Calculated properties

ωB97M-V/SMD//B3LYP-D4 gives hydrolytic Si–N scission mediated by aqueous H3PO4 in a SiF3-NHSi(NH2)3 cluster representing silicon nitride (3 further explicit waters, etchant at 1 mol/L, associative path) (remark: this method missed its lab check; ωB97M-V's Si-N barriers are far below those from measured etch rates) a Δ‡G at 25 °C (greatest increase from the reactants or any preceding local minimum) of 20.9 kJ/mol and a log10(k_Eyring/s⁻¹) per bond at 25 °C with 1 mol/L etchant of 9.1.

rev-vdW-DF2 gives CH3CH(CH3)OH* → CH3CH(CH3)O* + H* on Mo(110), 1.1 C6H5CH3 per nm² precoverage (1.75 nm² cell) (remark: this method missed its lab check on clean surfaces' barriers; the clean surface's cell may differ in width) a transition-state energy relative to that on the clean surface, both referenced to the gas phase of 0.08 eV.

r2SCAN meta-GGA predicts that heavily silicon-doped GaP (F-43m, 1.5×10²¹ dopant atoms/cm³ on 6.25% of the phosphorus sites) (periodic array of neutral dopants, at the undoped r2SCAN lattice, no spin-orbit coupling) (remark: not checked against measurements) has a valence band maximum minus Fermi energy for the pristine crystal with an equal number of holes in the rigid-band picture of 0.335 eV and a g(E_F) of the undoped host in the rigid-band model at equal hole concentration of 7.3e+21 per eV per cm³.

HSE06 hybrid DFT gives an O atom (bonded to 2 Si at 1.62 to 1.63 Å with an angle of 137°; 3.5 Å from the defect's centre; 3.0 Å into the amorphous SiO2 from the interface) at a Si dangling bond (backed by three Si, a centre of the Pb family) with added NH2 (charge 0; 0.1 Å into the amorphous SiO2 from the interface) in a stack of SiO2 on Si(001) (model 3) (remark: one small model of the interface) a ground-state intrinsic atomic orbital charge q_IAO of O of -0.93 e.